| crystal | symmetry | case | method | result | experiment |
|---|---|---|---|---|---|
| MnV4N5 | Cm | - | r2SCAN meta-GGA | calculated density 6.34 g/cm³; energy relative to the most stable decomposition products 43 meV/atom; cohesive energy E$_c$ 5.74 eV per atom; N(E$_F$) 0.13 per eV per atom | - |
| cubic YRhTe | No. 216 | - | r²SCAN+rVV10 | ΔH$_f$ -1.2 eV per atom | - |
| hexagonal NaSnN | No. 186 | - | r2SCAN meta-GGA | bulk modulus B 58 GPa | - |
| rhombohedral Sb$_2$TeSe$_2$ | No. 160 | - | rev-vdW-DF2 | calculated density 6.09 g/cm³; energy relative to the most stable decomposition products -4 meV/atom | - |
| POI3 | P21/m | - | optB86b-vdW | mean atomic volume 36 Å³/atom | - |
| orthorhombic CrO$_3$ | No. 62 | - | HSE06 hybrid DFT | computed electronic band gap 3.4 eV | CrO3 (Ama2): optical gap 2.0 eV |
| monoclinic ErVB$_3$ | No. 11 | - | GGA-PBE | bulk modulus B 182 GPa | - |
| tetragonal Cs$_2$TeI$_4$Br$_2$ | No. 139 | - | the RPA on the volume (on PBEsol's orbitals) | equilibrium volume V$_0$ within the random phase approximation (RPA) 41.59 Å³/atom | - |
| NaMnGe2O6 | C2/c | element: Na | r²SCAN+U | E$_{hull}$ after complete Na extraction 122 meV/atom | - |
| tetragonal TiMnSb$_4$ | No. 97 | - | r2SCAN meta-GGA | largest local moment 3.77 Bohr magnetons; saturation magnetisation μ_0M_s 0.28 T; unsigned degree of spin polarisation at E$_F$ 50 %; ferromagnetic stabilization energy relative to the lowest competing magnetic order 94.4 meV per magnetic atom | - |
| rhombohedral Mo$_3$Se$_3$Cl | No. 148 | - | r²SCAN+rVV10 | mean atomic volume 21 Å³/atom | - |
| orthorhombic Ba$_2$YbCu$_4$O$_8$ | No. 65 | - | r2SCAN meta-GGA | calculated density 6.91 g/cm³; energy relative to the most stable decomposition products -11 meV/atom; cohesive energy E$_c$ 4.79 eV per atom; N(E$_F$) 0.16 per eV per atom | - |
| antifluorite K$_2$ReCl$_6$ | - | - | r²SCAN+rVV10 | ΔH$_f$ -1.6 eV per atom | formation enthalpy -1310.4 kJ/mol (298 K) |
| cubic Cs$_2$LiAlCl$_6$ | No. 225 | - | HSE06 hybrid DFT | computed smallest direct gap 5.39 eV | - |
| orthorhombic RbSbF$_6$ | No. 63 | - | GGA-PBE | ΔH$_f$ -2.5 eV per atom | - |
| monoclinic CrO | No. 5 | start: HSE06 | spin-polarised G0W0 from HSE06 | separation between the conduction band edge and the lowest unoccupied d level in G₀W₀ starting from HSE06 0.00 eV | - |